At the r2SCAN level, tetragonal CaAu6Sn2 (P4/mmm) shows an average partial charge on calcium by Bader partitioning of 1.50 e, an average partial charge on gold by Bader partitioning of -0.35 e and an average partial charge on tin by Bader partitioning of 0.29 e.

At the r2SCAN+rVV10 level, La6BiP2Te3 (C2/m) shows an average partial charge on lanthanum by Bader partitioning of 1.57 e, an average partial charge on bismuth by Bader partitioning of -1.56 e, an average partial charge on phosphorus by Bader partitioning of -1.91 e and an average partial charge on tellurium by Bader partitioning of -1.35 e.

At the r2SCAN level, AgPtO2 (C2/m) shows an average partial charge on silver by Bader partitioning of 0.58 e, an average partial charge on platinum by Bader partitioning of 1.24 e and an average partial charge on oxygen by Bader partitioning of -0.91 e.

At the r2SCAN level, tetragonal La2RhPd3Sb4 (P-4m2) shows an average partial charge on lanthanum by Bader partitioning of 1.61 e, an average partial charge on rhodium by Bader partitioning of -0.76 e, an average partial charge on palladium by Bader partitioning of -0.74 e and an average partial charge on antimony by Bader partitioning of -0.06 e.

At the r2SCAN level, La2Pt4ZnGe3 (P-4m2) shows an average partial charge on lanthanum by Bader partitioning of 1.67 e, an average partial charge on platinum by Bader partitioning of -1.12 e, an average partial charge on zinc by Bader partitioning of 0.38 e and an average partial charge on germanium by Bader partitioning of 0.25 e.

According to r2SCAN, cubic Cu2S (Pn-3m) has an average partial charge on copper by Bader partitioning of 0.41 e and an average partial charge on sulfur by Bader partitioning of -0.82 e.

At the r2SCAN level, monoclinic BiCuS2 (Pm) shows an average partial charge on bismuth by Bader partitioning of 1.23 e, an average partial charge on copper by Bader partitioning of 0.54 e and an average partial charge on sulfur by Bader partitioning of -0.88 e.

At the r2SCAN+U level, MnSnRuO6 (P42nm) shows an average partial charge on manganese by Bader partitioning of 2.04 e, an average partial charge on tin by Bader partitioning of 2.61 e, an average partial charge on ruthenium by Bader partitioning of 1.97 e and an average partial charge on oxygen by Bader partitioning of -1.10 e.

According to r2SCAN, orthorhombic Y3Pd4Ge4 (Immm) has an average partial charge on yttrium by Bader partitioning of 1.72 e, an average partial charge on palladium by Bader partitioning of -0.70 e and an average partial charge on germanium by Bader partitioning of -0.59 e.

According to r2SCAN, orthorhombic NiPSe (Pmn21) has an average partial charge on nickel by Bader partitioning of 0.33 e, an average partial charge on phosphorus by Bader partitioning of -0.01 e and an average partial charge on selenium by Bader partitioning of -0.32 e.

At the r2SCAN+rVV10 level, rhombohedral Ba2NiCu (R3m) shows an average partial charge on barium by Bader partitioning of 0.74 e, an average partial charge on nickel by Bader partitioning of -0.81 e and an average partial charge on copper by Bader partitioning of -0.67 e.

At the r2SCAN level, Sc2Cu3Ga5 (Cmc21) shows an average partial charge on scandium by Bader partitioning of 1.54 e, an average partial charge on copper by Bader partitioning of -0.69 e and an average partial charge on gallium by Bader partitioning of -0.20 e.

According to r2SCAN, C14 MgCo2 (P63/mmc) has an average partial charge on magnesium by Bader partitioning of 1.58 e and an average partial charge on cobalt by Bader partitioning of -0.79 e.

At the r2SCAN+rVV10 level, monoclinic C16H18Br2Sn (P21) shows an average partial charge on tin by Bader partitioning of 1.62 e, an average partial charge on carbon by Bader partitioning of -0.08 e, an average partial charge on hydrogen by Bader partitioning of 0.04 e and an average partial charge on bromine by Bader partitioning of -0.54 e.

According to r2SCAN+rVV10, triclinic KMg2(HPO4)(PO4)·15H2O (P1) has an average partial charge on potassium by Bader partitioning of 0.89 e, an average partial charge on magnesium by Bader partitioning of 1.78 e, an average partial charge on hydrogen by Bader partitioning of 0.64 e, an average partial charge on phosphorus by Bader partitioning of 3.86 e and an average partial charge on oxygen by Bader partitioning of -1.39 e.

At the r2SCAN level, tetragonal Nb4NiBi2 (I4/mcm) shows an average partial charge on niobium by Bader partitioning of 0.66 e, an average partial charge on nickel by Bader partitioning of -1.00 e and an average partial charge on bismuth by Bader partitioning of -0.83 e.

According to r2SCAN, ScZr11 (P6/mmm) has an average partial charge on scandium by Bader partitioning of 1.28 e and an average partial charge on zirconium by Bader partitioning of -0.12 e.

At the r2SCAN+U level, CeCu3Cr4O12 (Im-3) shows an average partial charge on cerium by Bader partitioning of 2.34 e, an average partial charge on copper by Bader partitioning of 1.25 e, an average partial charge on chromium by Bader partitioning of 1.93 e and an average partial charge on oxygen by Bader partitioning of -1.15 e.

At the r2SCAN level, tetragonal ordered CaRh2In0.5Ga1.5 (P-4m2) shows an average partial charge on calcium by Bader partitioning of 1.45 e, an average partial charge on rhodium by Bader partitioning of -0.99 e, an average partial charge on indium by Bader partitioning of 0.38 e and an average partial charge on gallium by Bader partitioning of 0.23 e.

At the r2SCAN level, tetragonal TaMoRh6 (P4/mmm) shows an average partial charge on tantalum by Bader partitioning of 1.58 e, an average partial charge on molybdenum by Bader partitioning of 1.04 e and an average partial charge on rhodium by Bader partitioning of -0.44 e.

According to r2SCAN+rVV10, C9H8N2 (Pc) has an average partial charge on carbon by Bader partitioning of 0.18 e, an average partial charge on hydrogen by Bader partitioning of 0.13 e and an average partial charge on nitrogen by Bader partitioning of -1.33 e.

At the r2SCAN level, monoclinic Ag2Zn4Ga (C2/m) shows an average partial charge on silver by Bader partitioning of -0.27 e, an average partial charge on zinc by Bader partitioning of 0.12 e and an average partial charge on gallium by Bader partitioning of 0.07 e.

According to r2SCAN, orthorhombic Sr3Ru2Sn7 (Cmmm) has an average partial charge on strontium by Bader partitioning of 1.36 e, an average partial charge on ruthenium by Bader partitioning of -0.98 e and an average partial charge on tin by Bader partitioning of -0.30 e.

At the r2SCAN level, Ni9InGa2 (P4/mmm) shows an average partial charge on nickel by Bader partitioning of -0.16 e, an average partial charge on indium by Bader partitioning of 0.55 e and an average partial charge on gallium by Bader partitioning of 0.45 e.